Calculated properties

* BaCaPb (space group Pnma): r2SCAN+rVV10 crystal density 5.57 g/cm³, signed distance to the hull of all other phases (positive above) -53 meV/atom, crystal binding energy relative to isolated atoms 3.30 eV per atom
* Hf<sub>3</sub>CuO (space group Cmcm): Ziman's formula (on r2SCAN's electron-phonon coupling, with PBEsol's spin-orbit correction) (1/ρ)(dρ/dT) of the phonon-limited resistivity at 300 K in r2SCAN with any SOC correction 0.353 % per K
* CuIn<sub>5</sub>Se<sub>4</sub>S<sub>4</sub> (space group C2), temperature: 600, bands: hse06, carriers: electrons, doping: 19: r2SCAN's bands fitted to HSE06's (with spin-orbit coupling) band gap used in the calculation (HSE06 with spin-orbit coupling) 1.52 eV
* Na<sub>3</sub>Cu<sub>2</sub>FeO<sub>6</sub> (space group C2/m): r2SCAN+U crystal density 4.46 g/cm³, signed distance to the hull of all other phases (positive above) 55 meV/atom
* MgSn<sub>2</sub>O<sub>5</sub> (space group Cmcm): DD-r2SCANH with spin-orbit coupling computed E<sub>gap</sub> 5.01 eV
* Ca<sub>3</sub>N<sub>2</sub> (space group R-3c): r²SCAN modulus of rigidity (G) 41 GPa, E-modulus 105 GPa
* Zr<sub>3</sub>Fe<sub>4</sub>Ge<sub>4</sub> (space group Immm): r²SCAN computed E<sub>gap</sub> 0.00 eV
* NaGaTeSe (space group I212121): r2SCAN+rVV10 E<sub>form</sub> -0.83 eV per atom
* CrIrO<sub>4</sub> (space group Cmmm): r2SCAN+DMFT at 600 K resistivity change with the assumed scattering rate scaled by 0.1 57 %
* Mo<sub>12</sub>NiSi<sub>3</sub> (space group Fm-3): r²SCAN spectral width of the hyperbolic region 0.00 eV, C* 3, CIE 1976 lightness (L*) 82.5, a* value -1, color coordinate b* 3, plasma energy (minimum over polarisation directions) 3.18 eV
* Cu<sub>2</sub>Zn<sub>3</sub>(PO<sub>4</sub>)<sub>4</sub> (space group P1), NM calculation: r2SCAN+U crystal density 4.09 g/cm³
* Ca3Ga3Al (space group Imm2), spin-orbit: if heavy: r²SCAN minimum over directions of the phonon-limited resistivity ρ at 300 K (r2SCAN, with SOC correction if any) 29.79 μΩ-cm, resistivity anisotropy ρ<sub>max</sub>/ρ<sub>min</sub> (r2SCAN, with any spin-orbit correction) 4.10, electron-phonon resistivity at 77 K in the Ziman approximation 11.34 μΩ-cm, (1/ρ)(dρ/dT) of the phonon-limited resistivity at 300 K in r2SCAN with any SOC correction 0.347 % per K, τ<sub>Drude</sub> (300 K, r2SCAN, SOC-corrected where applicable) 5.0 fs, plasma frequency (r2SCAN, with any SOC correction) 4.22 eV